Task: estimate the EV93 result for ordered CdSe0.25Te0.75 in Amm2.
Answer: hole effective mass mh* harmonically averaged over directions 0.263 mₑ